Simulation summary

At the r²SCAN+rVV10 level, SnO2(101) (P42/mnm)/Te2SO7(110) (Pmn21) shows an interfacial work of separation of 1.06 J m-2, a minimum atom–atom distance between film and substrate of 1.99 angstrom and an interface dipole of -0.52 eV. At the r²SCAN+rVV10 level, Ni(001)/Al2SiO5(001) (remark: this method failed a lab check: a work of adhesion's change between two substrates) shows an interfacial work of separation of 1.29 J m-2, a W_adh (upper limit 2 × metal surface energy) of 1.29 J m-2 and a Young–Dupré contact angle of 124 degrees. According to r²SCAN+rVV10, W(110) (Im-3m)/Ir(110) (Fm-3m) has an interfacial work of separation of 6.14 J m-2, a minimum atom–atom distance between film and substrate of 2.53 angstrom and a work function difference (W minus Ir) of -0.05 eV. According to r²SCAN+rVV10, Sr(0001) (P63/mmc)/PtCoO2(0001) (R-3m) has an interfacial work of separation of 4.62 J m-2, a minimum atom–atom distance between film and substrate of 2.23 angstrom and a work function difference (Sr minus PtCoO2) of -5.10 eV. At the r²SCAN+rVV10 level, VH2(111) (Fm-3m)/SnWO4(100) (Pnna) (remark: this method failed a lab check: work of separation) shows an interfacial work of separation of 0.63 J m-2. At the r²SCAN+rVV10 level, ZrRu(110) (Pm-3m)/YF3(111) (Pnma) (remark: this method failed a lab check: work of separation) shows an interfacial work of separation of 1.29 J m-2. At the r²SCAN+rVV10 level, Zn2SnO4(101) (Imma) [spinel (111)]/MgO2H2(0001) (P-3m1) shows an interfacial work of separation of 1.00 J m-2, a minimum atom–atom distance between film and substrate of 1.76 angstrom and an interface dipole of 3.37 eV. According to r²SCAN+rVV10, C2/m NiPS3(001) on P63/mmc MoSe2(0001) has an interfacial work of separation of 0.33 J m-2, a minimum atom–atom distance between film and substrate of 3.72 angstrom and an interface dipole of -0.13 eV. At the r²SCAN+rVV10 level, Gd2BiO2(101) (I4/mmm)/ZrH2(101) (I4/mmm) shows an interfacial work of separation of 1.12 J m-2, a minimum atom–atom distance between film and substrate of 2.11 angstrom and a work function difference (Gd2BiO2 minus ZrH2) of -0.37 eV. At the r²SCAN+rVV10 level, TaC(100) (Fm-3m)/BaAg2(011) (Imma) shows an interfacial work of separation of 1.17 J m-2, a minimum atom–atom distance between film and substrate of 2.26 angstrom and a work function difference (TaC minus BaAg2) of 1.32 eV. At the r²SCAN+rVV10 level, HoMg(110) (Pm-3m)/BeSe(110) (F-43m) (remark: this method failed a lab check: work of separation) shows an interfacial work of separation of 1.51 J m-2. At the r²SCAN+rVV10 level, WSi2(101) (I4/mmm)/TlAsS2(001) (P21/c) (remark: this method failed a lab check: work of separation) shows an interfacial work of separation of 1.19 J m-2. According to r²SCAN+rVV10, Pd(001)/CoO-ended PtCoO2(01−11) has an interfacial work of separation of 2.61 J m-2, a W_adh (upper limit 2 × metal surface energy) of 2.61 J m-2, a Young–Dupré contact angle of 76 degrees and an interface spacing of 1.26 angstrom. At the r²SCAN+rVV10 level, Sc2O3(110) (Ia-3)/CsPbF3(110) (Pm-3m) shows an interfacial work of separation of 0.86 J m-2, a minimum atom–atom distance between film and substrate of 2.05 angstrom and an interface dipole of 0.02 eV. At the r²SCAN+rVV10 level, HfO2(001) (P42/nmc)/RuIn3(001) (P42/mnm) shows an interfacial work of separation of 0.51 J m-2, a minimum atom–atom distance between film and substrate of 2.31 angstrom and an interface dipole of 0.05 eV. At the r²SCAN+rVV10 level, GeSb2Te4(0001) (R-3m)/GeSe(001) (Pnma) shows an interfacial work of separation of 0.26 J m-2, a minimum atom–atom distance between film and substrate of 3.20 angstrom and an interface dipole of -0.07 eV. At the r²SCAN+rVV10 level, Nb3Si2(100) (P4/mbm)/Ru(0001) (P63/mmc) shows an interfacial work of separation of 4.38 J m-2, a minimum atom–atom distance between film and substrate of 2.30 angstrom and a work function difference (Nb3Si2 minus Ru) of -1.74 eV. According to r²SCAN+rVV10, WSi2(001) (I4/mmm)/Cs2PtCl6(100) (Fm-3m) (remark: this method failed a lab check: work of separation) has an interfacial work of separation of 0.31 J m-2. At the r²SCAN+rVV10 level, ZrO2(001) (P42/nmc)/ZnF2(100) (P42/mnm) shows an interfacial work of separation of 1.58 J m-2, a minimum atom–atom distance between film and substrate of 1.89 angstrom and an interface dipole of 0.03 eV. According to r²SCAN+rVV10, Pd3Sn(111) (Pm-3m)/FeAl6(001) (Cmcm) has an interfacial work of separation of 3.06 J m-2, a minimum atom–atom distance between film and substrate of 2.40 angstrom and a work function difference (Pd3Sn minus FeAl6) of 0.10 eV. At the r²SCAN+rVV10 level, Cu2ZnSiTe4(110) (I-42m)/Ag2SeO4(011) (Fddd) shows an interfacial work of separation of 0.72 J m-2, a minimum atom–atom distance between film and substrate of 1.95 angstrom and an interface dipole of -0.52 eV. According to r²SCAN+rVV10, In(101)/Li-ended LiAlO2(101) (remark: this method failed a lab check: a work of adhesion's change between two substrates) has an interfacial work of separation of 0.54 J m-2, a W_adh (upper limit 2 × metal surface energy) of 0.54 J m-2 and a Young–Dupré contact angle of 87 degrees. According to r²SCAN+rVV10, F-43m GaAs(110) on F-43m AlAs(110) has an interfacial work of separation of 1.83 J m-2, a d_min across the interface of 2.45 angstrom and an interface dipole of 0.08 eV. At the r²SCAN+rVV10 level, P63/mmc Ti2AlN(0001) on Cmc21 Si2N2O(110) (remark: this method failed a lab check: work of separation) shows an interfacial work of separation of 2.98 J m-2.